First-principles data

Y₃C [Immm] / r2SCAN / formation energy: -0.29 eV atom⁻¹
Cd₉Y₂Ce [Immm] / PBEsol / formation energy: -0.27 eV atom⁻¹
Os₇Yb₄Ge₆ [Im-3m], neutral Bᵢ defect, 34-atom cell / PBEsol / DOS within ~0.4 eV of EF: 1.800 states/eV per atom
HgMnSe₂ [P6₃/mmc], neutral V_Se defect, 32-atom cell, from the pure elements / PBEsol / defect formation enthalpy ΔHf: 1.92 eV
η-Sn₄Au(001) surface [Ccce], 13.0 Å film / PBEsol / electron work function: 4.24 eV
MgNiIn [Pnma], (100) surface, 12.8 Å film / r2SCAN / surface energy γ: 1.20 J/m²
BaMgAuAg [R3m] / PBEsol / lowest zone-center optical phonon frequency (negative if imaginary): 64.56 cm⁻¹
Ga₄As₃Sb [I-42m], Si_Ga defect, 1 in 20 / HSE06 (remark: doubtful: it includes the strain energy of another functional's geometry) / substitutional energy: 1.79 eV